Te-substituted 3C-SiC (F-43m) at a doping level of 3.0×10²¹ atoms/cm³ (6.25% of Si lattice positions), neutral dopants in a periodic supercell, lattice constants fixed at the undoped r2SCAN values, -43m site symmetry by DFT (r2SCAN) (remark: not checked against measurements) => mean NN distance dNN of Te 2.057 Å, displacement of the Te atom from its ideal lattice site 0.00 Å, mean undoped-host bond length at the substitution site 1.887 Å
Te-substituted 3C-SiC (F-43m) at a doping level of 1.5×10²¹ atoms/cm³ (3.12% of C lattice positions), neutral dopants in a periodic supercell, lattice constants fixed at the undoped r2SCAN values, -43m site symmetry by DFT (r2SCAN) (remark: not checked against measurements) => mean NN distance dNN of Te 2.353 Å, displacement of the Te atom from its ideal lattice site 0.00 Å, mean undoped-host bond length at the substitution site 1.887 Å